Simulation summary

PET-OMAD-S+D3(BJ) (machine-learned potential) run on ordered W₀.₂₅Mo₀.₇₅S₂ (P6̄m2, hexagonal), applied [11̄00]–[0001] shear of +1.12% finished: lowest ω_opt(Γ) (< 0 if imaginary) = 23.61 cm^-1